Simulation summary

When Pt_{i} in GaInZnO4 (R3m, No. 160) is calculated with r2SCAN with HSE06 band edges (remark: a lower state may be missing; an unsure finite-size correction), the zero phonon line (electron capture at charge +4) is 1.76 eV and the relaxation energy (electron capture at charge +4) is 1.61 eV.
When polar orthorhombic (Pca21) Hf0.5Zr0.5O2 with Ge on 6.25% of the cation sites ((001) film at 0% biaxial strain, one quasi-random Hf15Zr15Ge2O64 cell) is calculated with PBEsol (remark: not checked against measurements), the mean static permittivity (at fixed strain) is 25.4, the static permittivity normal to the film (at fixed strain) is 27.4, the mean optical permittivity is 5.29, the static permittivity along the long axis a (at fixed strain) is 20.6, the static permittivity along b (at fixed strain) is 28.1 and the static permittivity along the polar axis c (at fixed strain) is 27.4.
When AlH2(SiH3)⁺ → H⁺ + AlH(SiH3) in the gas phase is calculated with ωB97M-V//ωB97X-D3(BJ) (remark: not checked against measurements), the dissociation energy at 0 K is 8.07 eV.
When Rh(acac)3 adsorbed on Rh(111) precovered with 5.7 CO per nm² (1.57 nm² cell, acac: acetylacetonate) is calculated with rev-vdW-DF2, the shortest bond from adsorbate C to surface Rh is 2.17 Å, the shortest bond from adsorbate O to surface Rh is 2.02 Å, the longest C-C bond length within the adsorbate is 1.51 Å, the longest Rh-O bond length within the adsorbate is 2.08 Å and the longest C-O bond length within the adsorbate is 1.40 Å.
When gas-phase SiOClBr fragmenting into SiOCl and atomic bromine is calculated with ωB97M-V//ωB97X-D3(BJ) (remark: not checked against measurements), the bond dissociation energy at 0 K is 3.55 eV.
We ran B2GP-PLYP-D3(BJ)//ωB97X-D3(BJ) on the gas-phase dissociative electron attachment e⁻ + WF5(NHMe) → WF5 + NHMe⁻ (remark: not checked against measurements) and found that its thermochemical threshold energy at 0 K is 3.07 eV.
We ran scalar-relativistic PBE0 on an isolated system of one neutral sodium atom and one neutral xenon atom (b = 0 trajectory on the lowest electronic state found, as a function of relative translational energy) (remark: not checked against measurements; the basis may hold a barely bound electron too tightly) and found that its distance of closest approach (at 3000 eV) is 0.3498 Å.
We ran r2SCAN+rVV10//rev-vdW-DF2 on the reaction NH2* → NH* + H* on Ni-terminated δ-Ni2Si(100) (axes b < a < c) (remark: not checked against measurements) and found that its reaction energy (each species adsorbed separately) is 0.66 eV.